DFT results

* AlN, N-site C paired with Al-site Li (CN–LiAl), charge -2, spin 1/2, about C3v symmetry, nucleus: Al with 4 N at 1.90 to 1.94 Å, 2.8 Å from the atom with the most spin: PBEsol on HSE06 geometries (remark: the isotropic part lacks core polarization) ²⁷Al Fermi contact coupling A_iso -2.50 MHz, axial part b of the aluminum-27 hyperfine interaction (A∥ = A_iso + 2b) 0.96 MHz